* rock-salt YbS (space group Fm-3m), (110) surface, ending in half a plane of YbS over YbS: r2SCAN average surface stress (fxx + fyy)/2 (positive in tension) 0.4 N/m
* intermetallic PrNi₂In(0 0 1) surface (space group Pmma, No. 51), outermost layer In, subsurface Pr: r2SCAN average surface stress (fxx + fyy)/2 (positive in tension) 0.7 N/m